CH₃CHCH₂N(CH₃)CH₃(ads) → CH₃CHCH₂(ads) + N(CH₃)₂(ads) on Al-terminated theta-CuAl₂(001)
functional: harmonic transition-state theory on r2SCAN+rVV10//rev-vdW-DF2
remark: the same calculation in rev-vdW-DF2 missed its lab check on barriers
log10(k1/s⁻¹), forward step, T = 200 °C: 2.5
log10(k1/s⁻¹), forward step, T = 300 °C: 4.6
log10(k1/s⁻¹), forward step, T = 400 °C: 6.1
log₁₀(k_−1/s⁻¹), reverse step, per site with θ = 1 for each reacting adsorbate, T = 300 °C: -3.0